{"compound": "amorphous In-Ga-Zn oxide (In:Ga:Zn = 2:3:1)", "system": "In atom (bonded to 5 O; to 6 O without the defect; 3.16 Å from the defect) at interstitial H (charge -1; as a hydroxyl; nearest metals In at 2.6 Å, In at 2.7 Å, In at 2.7 Å, In at 2.8 Å and In at 2.9 Å)", "method": "DFT-r2SCAN", "remark": "not checked against measurements; a learned potential made the glass; it may ionize in a larger cell; metals trap two of the electrons, and in HSE06 such forms are almost never as stable as charge +1; includes a lasting rearrangement of the glass; without the cell's charged background, about 0.2 eV higher per unit of positive charge; with the core hole its sign may differ", "initial-state contribution to the In 1s binding energy shift from the average over In atoms in the defect-free film [eV]": -0.02, "initial-state In 1s core-level binding energy shift relative to the same atom in the defect-free structure [eV]": -0.05}
{"compound": "rock salt GaN with Li on 16.7% of the cation sites and Nb on 16.7% of the cation sites", "system": "stress-free, one quasi-random Ga32Li8Nb8N48 cell", "method": "r2SCAN+rVV10", "effective coordination number of Ga": 5.6, "mean bond length at Ga sites [Å]": 2.094, "effective coordination number of Nb": 5.1, "mean bond length at Nb sites [Å]": 2.060, "effective coordination number of Li": 5.8, "mean bond length at Li sites [Å]": 2.205}